Calculated properties

* Sc2O [Pn-3m, no. 224]: r2SCAN+rVV10 max ν_NQR(⁴⁵Sc) 12.10 MHz
* InBiS3 (001) surface [Pnma, no. 62]: r²SCAN γ_surf 0.13 J/m2
* B4P4H16F4 [P21/m, no. 11]: r2SCAN+rVV10 formation energy -0.70 eV/atom
* YSc2Ti3B12 [P6mm]: phonons alone in r2SCAN, at 300 K r2SCAN electron mean free path at 300 K, including any spin-orbit correction 13.3 nm, phonon-limited electrical resistivity at 300 K (r2SCAN, including any spin-orbit correction) 11.87 uOhm cm
* CIPS (CuInP2S6) [Cc]: r2SCAN+rVV10, an upper bound polar well depth 28.5 meV atom⁻¹, energy barrier for polarization reversal 28.5 meV atom⁻¹
* OsBa2O6 [Fm-3m, no. 225]: r²SCAN density ρ 6.73 g/cm^3, E_compound − E_competing phases 42 meV atom⁻¹, cohesive energy Ec 5.33 eV/atom
* Hf2O3 (hafnium sesquioxide) [P-4m2, no. 115], (100) surface: r²SCAN γ_surf 1.59 J/m2
* CdHgAsBr [P2/m, no. 10]: r2SCAN+rVV10 vertical energy gap from the conduction band edge to the next band up 1.08 eV, minimum energy spacing between the highest and second-highest valence bands near the band edge 0.80 eV, minimum eigenvalue of the hole effective-mass tensor 0.19 m_e, effective hole mass mh* along the direction of largest mass 1.83 m_e, energy separation between the VBM and the opposite-spin valence band edge 0.00 eV, splitting between the top two valence bands at the VBM 1.02 eV